[LAK on r2SCAN geometries] amorphous In-Ga-Zn oxide (In:Ga:Zn = 2:1:3), O atom (bonded to 2 In, 1 Ga and 1 Zn; to 2 In, 1 Ga and 2 Zn without the defect; 2.90 Å from the defect) at an O vacancy (charge 0; the missing O was bonded to 3 In and 1 Zn; nearest metals Zn at 1.9 Å, In at 1.9 Å, In at 2.1 Å, In at 2.3 Å and Ga at 3.3 Å) (remark: such values missed their lab check; a learned potential made the glass): ¹⁷O QCC (C_Q) = -2.17 MHz
[r2SCAN] amorphous Ga-Zn-O with Ga:Zn = 1:2, O atom (bonded to 2 Ga and 2 Zn at 1.89 to 2.21 Å), pristine structure from quench run 7 (remark: such values missed their lab check; a learned potential made the glass): ¹⁷O QCC (C_Q) = -3.05 MHz, quadrupolar asymmetry parameter ηQ = 0.18